Calculated properties

| formula | space group | system | theory | remark | result |
|---|---|---|---|---|---|
| NH$_2$/NH-terminated amorphous Si$_3$N$_4$ (4.3 NH$_2$/nm², 4.3 NH/nm²) | - | reaction [C2H3O2]* + Ru(C6H6)(chd) → [C2H3O2]Ru(C6H6)* + chd (Ru(C6H6)(chd) = (benzene)(1,3-cyclohexadiene)ruthenium) at a full inhibitor layer of acetic acid (bound by AcOH + NH2* → C2H3O2* + NH3; 4.3 per nm²), 1.16 nm² of surface per supercell | r2SCAN+rVV10 | not checked against measurements; its edge-sharing tetrahedra may be unusually reactive; one patch of a glass that a learned potential made; the slab has a lower form | ΔE$_{rxn}$ (separated reactants → separated products) 1.47 eV |
| gas-phase EI fragmentation pathway HNSi + e⁻ → NH + Si⁺ + 2e⁻ | - | parent molecule: iminosilylene | CCSD(T)//ωB97X-D3(BJ) | not checked against measurements | thermodynamic threshold energy at 0 K 14.61 eV |
| the gas-phase dissociative electron attachment e⁻ + InMe2(CF3) → InMe(CF3)⁻ + CH3 | - | - | PBE0-D3(BJ)//ωB97X-D3(BJ) | not checked against measurements | thermodynamic threshold energy at 0 K 0.66 eV |
| MoI(ads) on Si-terminated MoSi$_2$(112), tetragonal phase | - | - | rev-vdW-DF2 | - | smallest bond length between Mo of the adsorbate and Si of the surface 2.49 Å; nearest-neighbor distance from adsorbate Mo to surface Mo 3.23 Å; Mo–I bond length in the adsorbate 2.62 Å |
| Ge-H scission by OH⁻ (aq., GeH(SiH$_3$)F-H cluster for SiGe) | - | explicit solvation by 3 further H2O, 1 mol dm⁻³ etchant, by an associative mechanism | ωB97M-V/SMD//B3LYP-D4 | this method missed its lab check; in ωB97M-V/SMD it lies below a neighboring minimum, so is no barrier from that side | Gibbs free energy of TS3 (H transfer) relative to the separated reactants at 25 °C 88.1 kJ/mol |
| monoclinic HfO$_2$ | P2$_1$/c | cadmium-on-hafnium substitution (Cd$_\text{Hf}$), charge -2, atom: Hf with 7 O at 1.95 to 2.30 Å, 3.9 Å from the defect | HSE06 ΔSCF on r2SCAN geometries | such values missed their lab check, which had only other elements; the frozen core may make Hf's shifts 10 to 20% too large | ΔE$_B$(Hf 4f) relative to the perfect crystal -0.60 eV |
| H loss from cyclo[CH$_2$CH$_2$CH$_2$CHCH]* to the surface, giving cyclo[CH$_2$CH$_2$CHCHCH]* + H*, on Rh(211) | - | - | harmonic transition-state theory on rev-vdW-DF2 | this method missed its lab check on barriers | log10 of the forward rate constant in s⁻¹ at 200 °C 11.8; log10 of the forward rate constant in s⁻¹ at 300 °C 12.1; log10 of the forward rate constant in s⁻¹ at 400 °C 12.3; log10 of the reverse rate coefficient in s⁻¹ per surface site at 300 °C, for unit coverages of the reacting species 7.3; log10 of the reactive sticking probability at 300 °C 0.0 |
| clean AlAs(110) | - | band of the rock of CH3 bonded to C (mixed with the C-C stretch of CH3 bonded to C; the 3rd highest in wavenumber of 3 such; 3 modes per cell) at the reacting site after the step AsH2C(CH3)3(g) → AsHC(CH3)3* + H* (at two bonded surface atoms (bare Al and bare As)), 1.4 nm² cell | rev-vdW-DF2 | the product may have lower forms | ω$_{harm}$ (intensity-weighted mean) 925 cm⁻¹ |
| tetragonal BeTa$_2$ | I4/mcm | (101)-oriented single crystal, current direction [11$\bar{1}$], completely diffuse boundary scattering at the surfaces | r2SCAN + a Boltzmann size-effect model | not checked against measurements; its bulk resistivity comes from a calculation that missed its lab check | electrical resistivity as a 5 nm thin film at 295 K 46.7 μΩ·cm; electrical resistivity as a 10 nm thin film at 295 K 39.4 μΩ·cm; electrical resistivity as a 20 nm thin film at 295 K 35.9 μΩ·cm |
| perovskite SrHfO3 with 1 Sc for Hf and 1 Nb for Hf in 8 formula units | - | lowest arrangement found, stress-free, space group P-1, pseudocubic axes a ≤ b ≤ c, single domain at 0 K and fixed strain | DFT (PBEsol) | not checked against measurements | effective dielectric constant along the b axis over a ±1 MV/cm field range 37.1; induced polarisation along the b axis at 1 MV/cm 3.19 μC/cm2; stored energy density U under an electric field of 1 MV/cm along b 1.59 J/cm³ |
| hexagonal Cu$_3$Mg$_2$Si | P6$_3$/mmc | r2SCAN-optimized geometry | r2SCAN + Boltzmann transport with a constant mean free path | not checked against measurements | three-axis-averaged transverse orbital Δρ/ρ(0) at Bℓ = 100 T nm (ℓ the mean free path) 2.0 %; three-axis-averaged transverse orbital Δρ/ρ(0) at Bℓ = 1000 T nm (ℓ the mean free path) 48 %; orbital Δρ/ρ (B ∥ I, three-axis average, Bℓ = 100 T nm) 0.74 %; orbital Δρ/ρ (B ∥ I, three-axis average, Bℓ = 1000 T nm) 19 % |
| (10$\bar{1}$0) surface of AlN with one NH$_2$ bonded to each outermost aluminum atom and one H to each outermost nitrogen atom | - | etch step *Al + *NH2 + HF(g) + HF(g) → *Al-F + HF(g) + NH3(g) (HF turning NH2 into NH3, with a second HF as the proton's relay), simulation box with 0.93 nm² in-plane area | r2SCAN+rVV10 | not checked against measurements; a higher saddle may lie on the way; the saddle covers only a later part of the step; the saddle covers only part of the step | backward barrier from the surface-bound products 0.07 eV |
| Pca2₁ HfO$_2$ with 9.38% Pb on cation sites, compensated by vacancies on 4.69% of O sites | - | zero pressure, single Hf$_{29}$Pb$_3$O$_{61}$ SQS realization, uniform (no nucleation or domain walls) switching via Pbcm with through-plane O displacement past the cations | r2SCAN+rVV10 | this method missed its lab check; real films switch at far lower fields | intrinsic coercive field from the maximum slope of the switching path, forward 16.1 MV/cm; homogeneous-switching coercive field from the path's steepest slope, backward 17.6 MV/cm |
| α-quartz SiO$_2$ | - | hydrogen–magnesium complex (H$_\text{i}$–Mg$_\text{Si}$), q = -1, point group C1 | RPBE at r2SCAN's lattice | - | H–O bond length at the defect (72-site supercell, single k-point) 0.979 Å; H···O distance from the defect's H to the nearest acceptor it faces (72-site supercell, single k-point) 2.39 Å |
| gas-phase dissociative ionization e⁻ + GeMeF → GeMe + F⁺ + 2 e⁻ | - | - | ωB97M-V//ωB97X-D3(BJ) | not checked against measurements | thermodynamic threshold energy at 0 K 22.88 eV |
| bare W(110) slab | - | reaction CH3O3S* → CH3O2S* + O* at a full inhibitor layer of methanesulfonic acid (bound by MeSO3H → CH3SO3* + ½ H2; 6.1 per nm²), 1.48 nm² of surface per supercell | transition-state theory on rev-vdW-DF2//r2SCAN+rVV10 | r2SCAN+rVV10 missed its lab check on layers' densities and losses | Arrhenius E$_a$,fwd at 250 °C 1.14 eV; log10 of the forward rate coefficient in s⁻¹ at 250 °C 2.7 |